1. initially bare Rh(111), after adsorbing 4.0 S per nm², 0.75 nm² cell: r2SCAN+rVV10 (remark: from a provisional projection; r2SCAN+rVV10's magnetism here may be an artefact) mean S-Rh ICOHP (added S bonded to 3 Rh, in an hcp hollow) -3.40 eV, mean S-Rh bond order ICOBI (added S bonded to 3 Rh, in an hcp hollow) 0.56